Q: What does harmonic transition-state theory on rev-vdW-DF2 give for the decomposition Mo((CH3)3CN)2(N(CH3)2)2(a) → Mo((CH3)3CN)2(CH3NCH2)(N(CH3)2)(a) + H(a) on pre-covered Mo(110), 4.6 CO nm⁻² (supercell area of 1.75 nm²) (remark: this method missed its lab check on clean surfaces' barriers; may be too fast, as any rise to the separated fragments isn't counted)?
A: The log10 of the forward rate constant in s⁻¹ (200 °C) is 10.0, the log10 of the forward rate constant in s⁻¹ (300 °C) is 10.6 and the log10 of the forward rate constant in s⁻¹ (400 °C) is 11.0.

Q: What does harmonic transition-state theory on r2SCAN+rVV10//rev-vdW-DF2 give for the reaction cyclo[CH2CH2CHCHCH]* → CpH* + H* on Mo/Si-terminated tetragonal MoSi2(110) (remark: the same calculation in rev-vdW-DF2 missed its lab check on barriers)?
A: The log10 of the forward rate constant in s⁻¹ (200 °C) is 8.5, the log10 of the forward rate constant in s⁻¹ (300 °C) is 9.3, the log10 of the forward rate constant in s⁻¹ (400 °C) is 9.8 and the log10 of the backward rate constant in s⁻¹ (300 °C, per site at unit coverages) is 8.1.

Task: estimate the harmonic transition-state theory on r2SCAN+rVV10//rev-vdW-DF2 result for the reaction Rh(C2H4)2(acac)* → Rh(CH3C(O)CHC(CH2)O)(C2H4)2* + H* on Rh(211) precovered with 5.6 CH3 per nm² (1.78 nm² cell, acac: acetylacetonate) (remark: the same calculation in rev-vdW-DF2 missed its lab check on clean surfaces' barriers; the slab's lower magnetic state isn't used; may be too fast, as any rise to the separated fragments isn't counted).
Answer: log10 of the forward rate constant in s⁻¹ (200 °C) 7.7, log10 of the forward rate constant in s⁻¹ (300 °C) 8.5, log10 of the forward rate constant in s⁻¹ (400 °C) 9.1 and log10 of the reaction probability per collision from the gas (300 °C, if the layer doesn't block it) 0.0

Q: What does harmonic transition-state theory on optB88-vdW//rev-vdW-DF2 give for the reaction H2O* + O* → 2 OH* on Al-terminated D023-ZrAl3(110) (remark: the same calculation in rev-vdW-DF2 missed its lab check on barriers; the barrier may be too low, as DFT didn't follow the whole path)?
A: The log10 of the forward rate constant in s⁻¹ (200 °C, per site at unit coverages) is 11.1, the log10 of the forward rate constant in s⁻¹ (300 °C, per site at unit coverages) is 11.2, the log10 of the forward rate constant in s⁻¹ (400 °C, per site at unit coverages) is 11.3 and the log10 of the backward rate constant in s⁻¹ (300 °C, per site at unit coverages) is 4.5.

Task: estimate the harmonic transition-state theory on rev-vdW-DF2 result for the reaction Hf(CH3O)(MeCp)(CH3)* → Hf(MeCp)(CH3)* + CH3O* on Hf/N-terminated HfN(100) (remark: this method missed its lab check on barriers).
Answer: log10 of the forward rate constant in s⁻¹ (200 °C) 0.4, log10 of the forward rate constant in s⁻¹ (300 °C) 2.5, log10 of the forward rate constant in s⁻¹ (400 °C) 4.1 and log10 of the backward rate constant in s⁻¹ (300 °C, per site at unit coverages) 5.3

Q: What does harmonic transition-state theory on r2SCAN+rVV10//rev-vdW-DF2 give for the reaction C2H2* → 2 CH* on Ir(100) (remark: the same calculation in rev-vdW-DF2 missed its lab check on barriers)?
A: The log10 of the forward rate constant in s⁻¹ (200 °C) is 0.4, the log10 of the forward rate constant in s⁻¹ (300 °C) is 2.7, the log10 of the forward rate constant in s⁻¹ (400 °C) is 4.3, the log10 of the backward rate constant in s⁻¹ (300 °C, per site at unit coverages) is -3.5 and the log10 of the reaction probability per collision from the gas (300 °C) is 0.0.

Q: What does harmonic transition-state theory on optB88-vdW//rev-vdW-DF2 give for SiI3OCH(CH3)2(ads) → SiI2OCH(CH3)2(ads) + I(ads) on Ti5Si3(0001) with mixed Si/Ti termination (remark: the same calculation in rev-vdW-DF2 missed its lab check on barriers; the program warned about an electronic state; an adsorbate has partly split; it probably has a faster way to split)?
A: The log10 of the forward rate constant in s⁻¹ (200 °C) is 11.7, the log10 of the forward rate constant in s⁻¹ (300 °C) is 11.8 and the log10 of the forward rate constant in s⁻¹ (400 °C) is 11.9.

Q: What does harmonic transition-state theory on r2SCAN+rVV10//rev-vdW-DF2 give for NH3(a) + I(a) → NH2(a) + HI(a) on Ni2Al3(10-11) (Al-terminated) (remark: the same calculation in rev-vdW-DF2 missed its lab check on barriers; the path's real top is probably higher; only an estimate, as no saddle converged)?
A: The log10 of the forward rate constant in s⁻¹ (200 °C, per site at unit coverages) is -7.7, the log10 of the forward rate constant in s⁻¹ (300 °C, per site at unit coverages) is -4.0, the log10 of the forward rate constant in s⁻¹ (400 °C, per site at unit coverages) is -1.3 and the log10 of the backward rate constant in s⁻¹ (300 °C, per site at unit coverages) is 7.9.

Task: estimate the harmonic transition-state theory on r2SCAN+rVV10//rev-vdW-DF2 result for the reaction dmap* + H2O2* → Hdmap* + OOH* on Cu(111) (Hdmap: 1-dimethylamino-2-propanol, dmap: 1-dimethylamino-2-propoxide) (remark: the same calculation in rev-vdW-DF2 missed its lab check on barriers).
Answer: log10 of the forward rate constant in s⁻¹ (200 °C, per site at unit coverages) 10.0, log10 of the forward rate constant in s⁻¹ (300 °C, per site at unit coverages) 10.6, log10 of the forward rate constant in s⁻¹ (400 °C, per site at unit coverages) 11.0 and log10 of the backward rate constant in s⁻¹ (300 °C, per site at unit coverages) 13.1

Q: What does harmonic transition-state theory on RPBE//rev-vdW-DF2 give for the reaction Ni(CH2CHCH2)(Cp)* → Ni(Cp)* + CH2CHCH2* on Ni/Si-terminated NiSi(111) precovered with 2.6 H per nm² (supercell area of 1.16 nm²) (remark: the layer rearranges into a higher form than its reference, and a lower one may exist; the barrier may be too high, as the path starts above the reactants' lowest state; may be too fast, as any rise to the separated fragments isn't counted; the reactant is unbound in this method, so this means little)?
A: The log10 of the forward rate constant in s⁻¹ (200 °C) is 3.1, the log10 of the forward rate constant in s⁻¹ (300 °C) is 5.0 and the log10 of the forward rate constant in s⁻¹ (400 °C) is 6.2.

Q: What does harmonic transition-state theory on optB88-vdW//rev-vdW-DF2 give for the reaction NH3* → NH2* + H* on Ru(0001) precovered with 2.9 PF3 per nm² (1.02 nm² cell) (remark: the same calculation in rev-vdW-DF2 missed its lab check on clean surfaces' barriers)?
A: The log10 of the forward rate constant in s⁻¹ (200 °C) is 0.1, the log10 of the forward rate constant in s⁻¹ (300 °C) is 2.2, the log10 of the forward rate constant in s⁻¹ (400 °C) is 3.8 and the log10 of the backward rate constant in s⁻¹ (300 °C, per site at unit coverages) is 2.0.

Q: What does harmonic transition-state theory on r2SCAN+rVV10//rev-vdW-DF2 give for the reaction Al(EtCp)Cl2* → AlCl2* + (EtCp)* on Al-terminated NiAl(100) (remark: the same calculation in rev-vdW-DF2 missed its lab check on barriers; an adsorbate's ring lies on the surface, and has nearly left its metal)?
A: The log10 of the forward rate constant in s⁻¹ (200 °C) is 11.8, the log10 of the forward rate constant in s⁻¹ (300 °C) is 11.9 and the log10 of the forward rate constant in s⁻¹ (400 °C) is 12.0.

Q: What does harmonic transition-state theory on RPBE//rev-vdW-DF2 give for the reaction Si2Cl6* → SiCl2SiCl3* + Cl* on Co/Si-terminated CoSi(100) precovered with 1.9 (Cp) per nm² (1.56 nm² cell) (remark: may be too fast, as any rise to the separated fragments isn't counted; the reactant is unbound in this method, so this means little)?
A: The log10 of the forward rate constant in s⁻¹ (200 °C) is 12.3, the log10 of the forward rate constant in s⁻¹ (300 °C) is 12.4 and the log10 of the forward rate constant in s⁻¹ (400 °C) is 12.4.

Task: estimate the harmonic transition-state theory on rev-vdW-DF2 result for Br loss from MoBr4* to give MoBr3* and Br* on the Si-terminated (110) facet of Mo3Si already carrying 7.4 Cl adatoms per nm² (supercell area of 1.35 nm²) (remark: this method missed its lab check on clean surfaces' barriers; the layer rearranges into a higher form than its reference, and a lower one may exist; may be too fast, as any rise to the separated fragments isn't counted).
Answer: log10 of the forward rate constant in s⁻¹ (200 °C) 8.5, log10 of the forward rate constant in s⁻¹ (300 °C) 9.2 and log10 of the forward rate constant in s⁻¹ (400 °C) 9.6

Task: estimate the harmonic transition-state theory on r2SCAN+rVV10//rev-vdW-DF2 result for the reaction Ni(acac)* → Ni(CH3C(O)CHC(CH2)O)* + H* on Si-terminated NiSi2(111) (acac: acetylacetonate) (remark: the same calculation in rev-vdW-DF2 missed its lab check on barriers; the barrier may be too low, as DFT didn't follow the whole path).
Answer: log10 of the forward rate constant in s⁻¹ (200 °C) 7.0, log10 of the forward rate constant in s⁻¹ (300 °C) 8.1, log10 of the forward rate constant in s⁻¹ (400 °C) 8.8 and log10 of the backward rate constant in s⁻¹ (300 °C, per site at unit coverages) 6.6

Task: estimate the harmonic transition-state theory on optB88-vdW//rev-vdW-DF2 result for the reaction Si2Cl6* → 2 SiCl3* on Si-terminated PtSi(011) (axes b < a < c) precovered with 3.8 CH2CHCH2 per nm² (supercell area of 1.58 nm²) (remark: the same calculation in rev-vdW-DF2 missed its lab check on clean surfaces' barriers; the barrier may be too low, as DFT didn't follow the whole path; DFT didn't follow the whole path; may be too fast, as any rise to the separated fragments isn't counted).
Answer: log10 of the forward rate constant in s⁻¹ (200 °C) 0.9, log10 of the forward rate constant in s⁻¹ (300 °C) 3.0, log10 of the forward rate constant in s⁻¹ (400 °C) 4.4 and log10 of the reaction probability per collision from the gas (300 °C, if the layer doesn't block it) -6.9

Task: estimate the harmonic transition-state theory on rev-vdW-DF2 result for Cl loss from SiH3Cl* to give SiH3* and Cl* on the Si-terminated (10-12) facet of NbSi2 already carrying 5.2 I adatoms per nm² (supercell area of 1.53 nm²) (remark: this method missed its lab check on clean surfaces' barriers; the saddle has no imaginary mode on a rigid slab; the surface itself rearranges; the layer rearranges into a higher form than its reference, and a lower one may exist).
Answer: log10 of the forward rate constant in s⁻¹ (200 °C) 8.3, log10 of the forward rate constant in s⁻¹ (300 °C) 8.7, log10 of the forward rate constant in s⁻¹ (400 °C) 9.0 and log10 of the reaction probability per collision from the gas (300 °C, if the layer doesn't block it) -2.9

Q: What does harmonic transition-state theory on r2SCAN+rVV10//rev-vdW-DF2 give for adsorbed Al(C2H5)Cl splitting into adsorbed AlCl and C2H5 on θ-CuAl2(101) (Al/Cu-terminated) (remark: the same calculation in rev-vdW-DF2 missed its lab check on barriers)?
A: The log10 of the forward rate constant in s⁻¹ (200 °C) is 6.0, the log10 of the forward rate constant in s⁻¹ (300 °C) is 7.1, the log10 of the forward rate constant in s⁻¹ (400 °C) is 7.9 and the log10 of the backward rate constant in s⁻¹ (300 °C, per site at unit coverages) is 6.5.

Task: estimate the harmonic transition-state theory on r2SCAN+rVV10//rev-vdW-DF2 result for the reaction Ti(N(CH3)2)2Cl2* → Ti(N(CH3)2)2Cl* + Cl* on Al-terminated γ-TiAl(110) precovered with 3.7 CH3CH(CH2)CH3 per nm² (1.37 nm² cell) (remark: the same calculation in rev-vdW-DF2 missed its lab check on clean surfaces' barriers; the surface itself rearranges; the energy of spin polarization is rev-vdW-DF2's; the layer rearranges into a higher form than its reference, and a lower one may exist; may include a further rebuilding of the surface; getting through the layer probably has a higher barrier; the slab's lower magnetic state isn't used; may be too fast, as any rise to the separated fragments isn't counted).
Answer: log10 of the forward rate constant in s⁻¹ (200 °C) -10.3, log10 of the forward rate constant in s⁻¹ (300 °C) -7.1, log10 of the forward rate constant in s⁻¹ (400 °C) -4.8 and log10 of the reaction probability per collision from the gas (300 °C, if the layer doesn't block it) -20.4

Q: What does harmonic transition-state theory on optB88-vdW//rev-vdW-DF2 give for H transfer to the surface (SiHCl3* → SiCl3* + H*) on the Si-terminated (112) slab of tetragonal WSi2 with a preadsorbed F layer of 14.5 atoms nm⁻² (supercell area of 1.24 nm²) (remark: the same calculation in rev-vdW-DF2 missed its lab check on clean surfaces' barriers; the surface itself rearranges; the layer rearranges into a lower form than its reference; the layer has a lower arrangement that the search missed; counts from the reactant's rearranged layer; may include a further rebuilding of the surface; the barrier may be too low, as DFT didn't follow the whole path; may be too fast, as any rise to the separated fragments isn't counted)?
A: The log10 of the forward rate constant in s⁻¹ (200 °C) is -5.3, the log10 of the forward rate constant in s⁻¹ (300 °C) is -2.1 and the log10 of the forward rate constant in s⁻¹ (400 °C) is 0.2.

Task: estimate the harmonic transition-state theory on optB88-vdW//rev-vdW-DF2 result for AlH(CH3)2(ads) → Al(CH3)2(ads) + H(ads) on acac-precovered (2.5 nm⁻²) Al/Sc-terminated Al3Sc(111) (2.03 nm² cell, acac: acetylacetonate) (remark: the same calculation in rev-vdW-DF2 missed its lab check on clean surfaces' barriers; the layer rearranges into a higher form than its reference, and a lower one may exist).
Answer: log10 of the forward rate constant in s⁻¹ (200 °C) 9.5, log10 of the forward rate constant in s⁻¹ (300 °C) 10.1, log10 of the forward rate constant in s⁻¹ (400 °C) 10.5, log10 of the backward rate constant in s⁻¹ (300 °C, per site at unit coverages) 4.4 and log10 of the reaction probability per collision from the gas (300 °C, if the layer doesn't block it) 0.0

Q: What does harmonic transition-state theory on rev-vdW-DF2 give for Si3H8_ads + Cl_ads → SiH3SiH2SiH2_ads + HCl_ads on mixed Si/Ti-terminated C54-TiSi2(131) (a < b < c) (remark: this method missed its lab check on barriers; close to its periodic image, so may depend on the cell's size; a reactant or product has no intact minimum)?
A: The log10 of the forward rate constant in s⁻¹ (200 °C, per site at unit coverages) is -9.2, the log10 of the forward rate constant in s⁻¹ (300 °C, per site at unit coverages) is -5.4 and the log10 of the forward rate constant in s⁻¹ (400 °C, per site at unit coverages) is -2.6.

Task: estimate the harmonic transition-state theory on optB88-vdW//rev-vdW-DF2 result for the reaction Mo(N(CH3)2)2N* → Mo(N(CH3)2)2* + N* on Mo/N-terminated β-Mo2N(001) (remark: the same calculation in rev-vdW-DF2 missed its lab check on barriers).
Answer: log10 of the forward rate constant in s⁻¹ (200 °C) -1.7, log10 of the forward rate constant in s⁻¹ (300 °C) 0.9, log10 of the forward rate constant in s⁻¹ (400 °C) 2.8 and log10 of the backward rate constant in s⁻¹ (300 °C, per site at unit coverages) 2.1

Task: estimate the harmonic transition-state theory on RPBE//rev-vdW-DF2 result for the reaction AlH2(N(CH3)2)* → AlH(N(CH3)2)* + H* on Al/Ru-terminated RuAl(110).
Answer: log10 of the forward rate constant in s⁻¹ (200 °C) 12.2, log10 of the forward rate constant in s⁻¹ (300 °C) 12.4, log10 of the forward rate constant in s⁻¹ (400 °C) 12.5 and log10 of the reaction probability per collision from the gas (300 °C) 0.0

Q: What does harmonic transition-state theory on RPBE//rev-vdW-DF2 give for the reaction CHCHCHCHC* → CHCHCHC* + CH* on Si-terminated HfSi(210) (axes b < c < a) (remark: the barrier may be too low, as DFT didn't follow the whole path)?
A: The log10 of the forward rate constant in s⁻¹ (200 °C) is 1.1, the log10 of the forward rate constant in s⁻¹ (300 °C) is 3.2, the log10 of the forward rate constant in s⁻¹ (400 °C) is 4.7 and the log10 of the backward rate constant in s⁻¹ (300 °C, per site at unit coverages) is 3.5.

Q: What does harmonic transition-state theory on RPBE//rev-vdW-DF2 give for the elementary step SiH2Cl2* → SiHCl2* + H* on the F-precovered (5.1 per nm²) Si-terminated IrSi(011) surface, axes b < a < c (supercell area of 1.57 nm²) (remark: it may split as it lands; the reactant is unbound in this method, so this means little)?
A: The log10 of the forward rate constant in s⁻¹ (200 °C) is 9.5, the log10 of the forward rate constant in s⁻¹ (300 °C) is 9.9 and the log10 of the forward rate constant in s⁻¹ (400 °C) is 10.2.

Q: What does harmonic transition-state theory on RPBE//rev-vdW-DF2 give for CH3CH2CH2(ads) → CH3CH2CH(ads) + H(ads) on Si-terminated Mo5Si3(110) (remark: the barrier may be too low, as DFT didn't follow the whole path)?
A: The log10 of the forward rate constant in s⁻¹ (200 °C) is 5.4, the log10 of the forward rate constant in s⁻¹ (300 °C) is 6.7, the log10 of the forward rate constant in s⁻¹ (400 °C) is 7.7 and the log10 of the backward rate constant in s⁻¹ (300 °C, per site at unit coverages) is 4.4.

Q: What does harmonic transition-state theory on r2SCAN+rVV10//rev-vdW-DF2 give for the reaction Rh(CH2CHCH2)(CO)2* → Rh(CH2CCH2)(CO)2* + H* on Si-terminated MnP-type RhSi(011) (axes b < a < c) precovered with 7.6 CH3 per nm² (supercell area of 1.58 nm²) (remark: the same calculation in rev-vdW-DF2 missed its lab check on clean surfaces' barriers; the layer rearranges into a higher form than its reference, and a lower one may exist; the barrier may be far too high, as the path may not begin at the reactant's lowest pose; the search may have missed a lower arrangement of the layer; the barrier may be too low, as DFT didn't follow the whole path; may be too fast, as any rise to the separated fragments isn't counted)?
A: The log10 of the forward rate constant in s⁻¹ (200 °C) is -6.9, the log10 of the forward rate constant in s⁻¹ (300 °C) is -3.1 and the log10 of the forward rate constant in s⁻¹ (400 °C) is -0.5.

Task: estimate the harmonic transition-state theory on RPBE//rev-vdW-DF2 result for the reaction N(CH3)2* → CH3NCH2* + H* on Al-terminated Al3Ti(110) precovered with 11.4 C per nm² (1.4 nm² cell) (remark: the surface itself rearranges; an adsorbed state may be short-lived; the barrier may be too high, as the path starts above the reactants' lowest state; may include a further rebuilding of the surface).
Answer: log10 of the forward rate constant in s⁻¹ (200 °C) 2.2, log10 of the forward rate constant in s⁻¹ (300 °C) 4.2 and log10 of the forward rate constant in s⁻¹ (400 °C) 5.6